Computed values

GGA-PBEsol run on Co2 Ni1 Ru1 Si8 (#139) finished: electronic DOS in a window of about ±0.4 eV centered on the Fermi energy = 0.362 states/eV per atom, enthalpy of mixing ΔH_mix from the P4/mmm end members CoNiSi4 and CoRuSi4 = 2.344 meV/atom
RPBE run on Co2HfSi2 (I4/mmm) finished: electronic DOS in a window of about ±0.4 eV centered on the Fermi energy = 0.533 states/eV per atom